DFT results

Within r²SCAN, LaMgCd2 intermetallic (space group Fm-3m, cubic) is found to have a mean Bader charge on lanthanum atoms of 1.24 e, a mean Bader charge on magnesium atoms of 1.34 e and a mean Bader charge on cadmium atoms of -1.29 e.
Within r²SCAN, SrMnIn4 intermetallic (space group Cmcm, orthorhombic) is found to have a closest Mn–In contact distance of 2.75 Å, a distance between nearest indium atoms of 2.95 Å and a closest Sr–In contact distance of 3.35 Å.
Within r2SCAN+rVV10, Sr3CaI8 (strontium calcium iodide) (space group R-3m, rhombohedral) is found to have a ΔE(VB1–VB2) of 0.27 eV.
Within r²SCAN, Na3Cr3VSe8 (space group R-3m) is found to have a Cr 3d partial density of states at the Fermi level per eV per Cr atom of 0.046, a V 3d partial density of states at the Fermi level per eV per V atom of 1.65 and a Se 4p partial density of states at the Fermi level per eV per Se atom of 0.27.
Within r²SCAN, Sr4Au2N (strontium gold nitride) (space group I4/mmm, tetragonal) is found to have a T_lum (film thickness 10 nm) of 57 %, a width of the hyperbolic frequency range of 0.00 eV and a mean imaginary dielectric constant ε₂ due to interband transitions at wavelengths of 800 to 2500 nm of 18.
Within r²SCAN, ScTi2Sn intermetallic (space group Cmcm, orthorhombic) is found to have an average volume per atom of 20.5 Å3/atom.
YbPdAl intermetallic (space group Pnma, orthorhombic) was studied in r²SCAN, where its 3p-projected electron count per Al site in the occupied bands equals 2.0 and its occupied Al 3p band center relative to the Fermi level equals -2.73 eV.
Within r²SCAN, Ti5Mn4Ga intermetallic (space group P4/mmm, tetragonal) is found to have an average Bader volume per Ti atom of 10.5 Å³, an average Bader volume per Mn atom of 17.1 Å³ and an average Bader volume per Ga atom of 18.9 Å³.
Within r²SCAN, RbKCl2F8 (space group I-4, tetragonal) is found to have a me* in the ab plane of 3.9 m0.
Within r²SCAN, CuAuSb (copper gold antimonide) (space group P4/nmm, tetragonal) is found to have a D(EF) with spin-orbit interaction of 0.38 per eV per atom.
Within r²SCAN, Pt2AuZn7 (space group P3m1) is found to have a real part of the relative permittivity at 633 nm of -20 and an ε″(633 nm) of 9.1.
Within r²SCAN, ZrCu6Ga6 intermetallic (space group Immm, orthorhombic) is found to have a width of the hyperbolic frequency range of 0.00 eV and a mean imaginary dielectric constant ε₂ due to interband transitions at wavelengths of 800 to 2500 nm of 38.
MgPd3Ag2 intermetallic (space group Cmmm, orthorhombic) was studied in r²SCAN, where its ρλ product along the least favorable axis equals 17.1 ×10⁻¹⁶ Ω m².
Within r²SCAN, CaIrAl4Si2 (calcium iridium aluminum silicide) (space group P4/mmm, tetragonal) is found to have an elastic constant C11 of 178 GPa, an elastic constant C12 of 61.0 GPa, an elastic constant C13 of 64.1 GPa, an elastic constant C33 of 183 GPa, an elastic constant C44 of 63.7 GPa and an elastic constant C66 of 51.3 GPa.
Within r2SCAN with spin–orbit coupling, RbZrCl5 (space group C2/c) is found to have a valence-band spin-splitting energy of 0.00 meV, a valence-band spin-splitting constant of 0.00 eV Å, a SOC-induced conduction-band spin splitting of 0.00 meV and a spin-splitting coefficient αCB of 0.00 eV Å.
Within r²SCAN, CuNi2SeS2 (space group Cmc2_1, orthorhombic) is found to have an unsigned quadrupole coupling constant (QCC) of Ni of 15.8 MHz, a Ni NQR frequency ν_NQR (highest line) of 8.91 MHz, a selenium electric field gradient (Vzz) of -8.10 ×10²¹ V/m², a ηQ(Se) of 0.60, a sulfur electric field gradient (Vzz) of 2.55 ×10²¹ V/m² and a ηQ(S) of 0.37.